Simulation summary

Crystal	System	Theory	Remark	Si-C distance in the transition state (breaking bond) [Å]	Magnitude of the transition state's imaginary frequency (rigid slab) [cm-1]	Net Bader charge on the adsorbate in the transition state [e]	Zero-point correction to the forward barrier [eV]
scission of surface-bound SiF(CH₃)₂ into surface-bound SiFCH₃ and CH₃ on Ir(111)	-	rev-vdW-DF2	-	2.01	90	0.54	-0.02
elementary step cyclo[CH(SiI₃)CHCHCHCH]_ads → Cp_ads + SiI₃_ads at the cobalt/silicon-terminated CoSi(100) surface	-	rev-vdW-DF2	-	2.41	108	-0.47	-0.05
elementary step cyclo[CH(SiI)CHCHCHCH]_ads → Cp_ads + SiI_ads at the nickel/silicon-terminated NiSi(111) surface	-	rev-vdW-DF2	the barrier may be too low, as DFT didn't follow the whole path	2.85	57	-0.99	-0.03
the reaction Si(CH3)3(N(CH3)2)* → Si(CH3)2(N(CH3)2)* + CH3* on Mo(110)	-	rev-vdW-DF2	-	1.98	104	-0.40	-0.05
the reaction cyclo[CH(SiH)CHCHCHCH]* → (Cp)* + SiH* on Si-terminated NiSi2(111)	-	rev-vdW-DF2	-	2.52	97	-0.39	-0.03
scission of surface-bound SiH(CH₃)₃ into surface-bound SiH(CH₃)₂ and CH₃ on Co(0001)	-	rev-vdW-DF2	it probably has a faster way to split	2.11	256	-0.16	-0.09
the reaction vtms* → Si(CH3)2(CHCH2)* + CH3* on Al-terminated θ-CuAl2(001)	vtms: vinyltrimethylsilane, SiC5H12	rev-vdW-DF2	-	2.76	92	-1.46	-0.06
reaction Si(CH3)3(N(C(CH3)(NCH3))(CH3))* → Si(CH3)2(N(C(CH3)(NCH3))(CH3))* + CH3* on Cu(111)	-	rev-vdW-DF2	-	2.31	220	-0.06	-0.02